DFT results

Mg5Ga3 (space group Fmmm) by r2SCAN meta-GGA → enthalpy of formation -0.09 eV per atom
C₁₂H₁₄Cl₄N₂O₂U (space group P1̄) by r²SCAN+rVV10 → N-site Vzz 1.68 ×10²¹ V/m², quadrupole asymmetry parameter for nitrogen 0.73, magnitude of CQ(N) 0.832 MHz, highest-frequency N NQR line 0.776 MHz, U-site Vzz 74.3 ×10²¹ V/m², quadrupole asymmetry parameter for uranium 0.16
Fr₂NaInCl₆ (space group Fm3̄m) by r²SCAN+rVV10 → mean net atomic charge of Fr from Bader analysis 0.89 e, mean net atomic charge of Na from Bader analysis 0.89 e, mean net atomic charge of In from Bader analysis 1.76 e, mean net atomic charge of Cl from Bader analysis -0.74 e
Cs₄OsO₄ (space group I4/m), Os-189 Moessbauer spectrometry by r2SCAN meta-GGA → Os IS (vs. 189Ir source) -1.74 mm/s
SiOCl₂ (space group P1̄) by r²SCAN+rVV10 → energy offset between the first and second valence bands 0.11 eV
Ca₅Al₄ (space group C2/m) by r2SCAN meta-GGA → V/N 29.4 Å³ per atom
Ca₃Pd₄Bi₂As₂ (space group P3̄m1) by r2SCAN meta-GGA → per-atom electron population of the occupied As(4s) states 1.7, occupied As 4s band center relative to the Fermi level -11.02 eV, per-atom electron population of the occupied As(4p) states 4.3, occupied As 4p band center relative to the Fermi level -2.92 eV
AgTi₂Se₄ (space group P2/m) by r2SCAN meta-GGA → orbital-resolved DOS at EF for Ag 4d (eV⁻¹ per Ag atom) 0.044, orbital-resolved DOS at EF for Ti 3d (eV⁻¹ per Ti atom) 1.41, orbital-resolved DOS at EF for Se 4p (eV⁻¹ per Se atom) 0.11
LaNiPdSn2 (space group P4/nmm) by r2SCAN meta-GGA → absorption cross section per particle volume (C_abs/V) for a small sphere immersed in water, 400 to 700 nm 21 μm²/μm³, absorption cross section per particle volume (C_abs/V) for a small sphere immersed in water, 700 to 1350 nm 7.5 μm²/μm³
Zr₂PtIn (space group P4/mmm) by r2SCAN meta-GGA → real part of the dielectric constant at a wavelength of 633 nm 1.3, absorptive part ε2 of the complex permittivity for 633 nm light 15
SnBi (space group I-4m2) by r²SCAN+rVV10 → V/N 30.4 Å³ per atom
Ca₂Zn₁₇ (space group R3̄m) by r2SCAN meta-GGA → closest Zn–Zn contact distance 2.55 Å, nearest-neighbour Ca–Zn distance 3.11 Å